{"compound": "Zr₂ZnAl", "system": "(010)-oriented film, film thickness ~8 Å, plane indexed on the ordered lattice", "method": "PBEsol", "WF [eV]": 3.41}
{"compound": "TaPd₃", "system": "(101̄0)-oriented film, film thickness ca. 14 Å, Miller–Bravais indices {10-10} in the underlying hexagonal lattice", "method": "WC", "WF [eV]": 4.77}
{"compound": "(112̄0) LaPdCuGa surface", "space_group": "R3m", "system": "6.5-Å-thick slab", "method": "AM05", "WF [eV]": 3.12}
{"compound": "Sc2Hf3N4", "space_group": "P-3m1", "system": "(10-11) surface, 10.8 Å film", "method": "HSE12s", "WF [eV]": 3.41}
{"compound": "(100) NiFe surface", "space_group": "P4/nmm", "system": "4.9-Å-thick slab", "method": "PBEsol", "WF [eV]": 4.46}
{"compound": "(311) L12 VRh₃ surface", "system": "5.7-Å-thick slab", "method": "r2SCAN+D3(BJ)", "WF [eV]": 4.40}
{"compound": "(112̄0) Mg₅Zn surface", "space_group": "P6̄m2", "system": "9.4-Å-thick slab", "method": "r2SCAN+D3(BJ)", "WF [eV]": 3.52}
{"compound": "(010) Ti₂VSi₂Ge surface", "space_group": "Cmmm", "system": "10.7-Å-thick slab", "method": "r2SCAN+rVV10", "WF [eV]": 3.92}
{"compound": "(100) YZnRhGe₂ surface", "space_group": "I4̄m2", "system": "6.0-Å-thick slab", "method": "r2SCAN", "WF [eV]": 4.27}
{"compound": "Sr2Pd2Ga", "space_group": "C2/c", "system": "(100) surface, 9.8 Å film", "method": "r2SCAN", "WF [eV]": 2.65}
{"compound": "Pd5Cu2Sb", "space_group": "I4/mmm", "system": "(100) surface, 6.1 Å film", "method": "r2SCAN", "WF [eV]": 4.70}
{"compound": "AuBi", "system": "(110)-oriented film, ~10 Å thick, outermost Au replaced by Ag", "method": "optB88-vdW", "WF [eV]": 4.52}
{"compound": "(110) Sc₈C₂O surface", "space_group": "C2/m", "system": "5.6-Å-thick slab", "method": "HSEsol", "WF [eV]": 3.02}
{"compound": "(101̄1) HfCu₂ surface", "space_group": "P6/mmm", "system": "11.2-Å-thick slab", "method": "HSE06", "WF [eV]": 4.11}
{"compound": "(010) Ta₃NbV surface", "space_group": "C2/m", "system": "9.1-Å-thick slab", "method": "HSE06", "WF [eV]": 4.83}
{"compound": "(112̄0) La₃Pd₂Ag surface", "space_group": "R3̄c", "system": "7.7-Å-thick slab", "method": "r2SCAN", "remark": "doubtful: the cells may differ in a second way, such as a distortion that only some of them made, so their differences needn't come from the stated change", "WF [eV]": 2.79}
{"compound": "(100) CaZn₂GaAl surface", "space_group": "I4̄m2", "system": "6.1-Å-thick slab", "method": "r2SCAN+SOC", "WF [eV]": 3.79}
{"compound": "(101̄0) Sc₃Cu₄Si₂ surface", "space_group": "P6̄2m", "system": "21.9-Å-thick slab", "method": "HSE06", "WF [eV]": 3.48}
{"compound": "(112̄0) SrMgAg₂Zn₂ surface", "space_group": "P3̄m1", "system": "4.5-Å-thick slab", "method": "r2SCAN", "WF [eV]": 3.60}
{"compound": "Ni3Cu7", "space_group": "C2/m", "system": "(110) surface, 10.2 Å film", "method": "PBEsol", "WF [eV]": 4.78}
{"compound": "(001) Hf₅Ru₆Sn surface", "space_group": "Immm", "system": "13.6-Å-thick slab", "method": "HSE06", "WF [eV]": 4.42}
{"compound": "(112̄0) Fe₂PtNi surface", "space_group": "R3̄m", "system": "7.8-Å-thick slab", "method": "PBEsol", "WF [eV]": 4.65}
{"compound": "(100) Ir₄Ni surface", "space_group": "I4/m", "system": "14.9-Å-thick slab", "method": "PBEsol", "WF [eV]": 5.10}
{"compound": "(110) Fe₅PtPd₃Ni surface", "space_group": "P4mm", "system": "3.7-Å-thick slab", "method": "PBEsol", "WF [eV]": 4.83}